First-principles data

| crystal | system | functional | remark | q(E$_F$ = E$_{VBM}$), a-HfO$_2$ [e] | stable defect charge for the Fermi level at the bottom of the conduction band of amorphous HfO$_2$ [e] |
|---|---|---|---|---|---|
| oxygen vacancy with incorporated hydrogen near the interface of amorphous HfO$_2$ on amorphous SiO$_2$, model 2 | 0.3 Å into the amorphous HfO2 from interface 1 | HISS | one site in one model; shallow levels aren't counted; the passivant doesn't stay bonded at the defect | 3 | -1 |
| interstitial O near the interface of amorphous HfO2 on amorphous Al2O3 | 3.1 Å into the amorphous HfO2 from interface 1, bonded to 2 Hf + 1 O at charge +2, bonded to 3 Hf at charge -2 | HSE | one site in one model; shallow levels aren't counted; includes a wider rearrangement of the stack; the defect moves or rebonds away from this site | 2 | -2 |